Calculated properties

CH₃CH(CH₃)OH(ads) → CH₃C(CH₃)OH(ads) + H(ads) on Mo(110) at a PF₃ precoverage of 3.6 nm⁻², 1.12 nm² cell by rev-vdW-DF2 (remark: this method missed its lab check on clean surfaces' barriers) -> activation barrier from the adsorbed reactant 0.97 eV, energy of the transition state less that on the clean surface, both relative to the gas -0.26 eV
elementary step HCOOH* → HCOO* + H* on the Rh(111) surface precovered by 2.5 Me-amd nm⁻², 1.57 nm² cell, Me-amd: N,N'-dimethylacetamidinate by rev-vdW-DF2 (remark: this method missed its lab check on clean surfaces' barriers) -> activation barrier from the adsorbed reactant 0.42 eV, reverse activation barrier from the separately adsorbed products 0.98 eV
the reaction cyclo[CH2CH2CH2CH2CH2]* → cyclo[CH2CH2CH2CH2CH]* + H* on Si/Ti-terminated C54-TiSi2(131) (axes a < b < c) by optB88-vdW//rev-vdW-DF2 (remark: the same calculation in rev-vdW-DF2 missed its lab check) -> activation barrier from the adsorbed reactant 0.77 eV, energy of the transition state relative to the gas-phase reactant -0.07 eV
the reaction CH3OH* → CH3* + OH* on Ir(211) precovered with 1.6 (EtCp) per nm², 1.82 nm² cell by RPBE//rev-vdW-DF2 -> activation barrier from the adsorbed reactant 1.59 eV, reverse activation barrier from the separately adsorbed products 2.63 eV, energy of the transition state relative to the gas-phase reactant 1.52 eV